Compound & System & Functional & Remark & Spacing between cation layers 1 and 2 (counted from the surface, mean of both faces) [Å] \\
\hline
free-standing (110) slab of tetragonal (P42/nmc) ZrO2 with 2 cation layers & bare slab constrained to its own symmetry, lateral cell dimensions optimized, areas based on the original cut, indices in the 3.6 × 3.6 × 5.2 Å basis & r2SCAN+rVV10 & not checked against measurements; the film left that phase as it relaxed, and what it became depends on the search & 2.720 \\